Q: What does DFT (r2SCAN) give for a Zn atom (neighbours O at 1.90, 1.97 and 2.10 Å; H at 1.62 Å; nearest metal Zn at 2.83 Å; 1.62 Å from the defect) at an O vacancy holding two H (charge 0; as two H on metals; the missing O was bonded to 3 Zn; nearest metals Zn at 1.6 Å, Zn at 2.1 Å, Zn at 2.3 Å, Zn at 3.1 Å and In at 3.7 Å) in amorphous InGaZnO₄ generated with a cooling rate of 270 K/ps (remark: not checked against measurements; a learned potential made the glass; with the core hole its sign may differ)?
A: The Zn 1s BE shift (initial state only) vs. mean Zn BE of the defect-free film is 0.40 eV and the initial-state contribution to the Zn 1s binding energy shift, referenced to the same atom with no defect present is 0.51 eV.